According to DFT-r2SCAN, interstitial Cl in InAl3As4 (space group P-43m) (an ordered alloy) has a Bader charge of the Cl atom (defect charge +1) of -0.74 e and a Bader charge of the Cl atom (defect charge -1) of -1.01 e.